First-principles data

| crystal | case | theory | Mg dopant offset from the lattice site at q = 0 [Å] |
|---|---|---|---|
| t-HfO$_{2}$ | Mg$_{\mathrm{Hf}}$ | HSE06 | 0.18 |